Computed values

NbPt8Zn2 in C2/m / DFT (r2SCAN) / ε″ (interband, 3 eV): 19 / ε″ (interband, 5 eV): 6.6